[DFT (r2SCAN)] MgCr₂Be₃ (space group P6₃/mmc): modulus of rigidity (G) = 86 GPa, tensile modulus = 198 GPa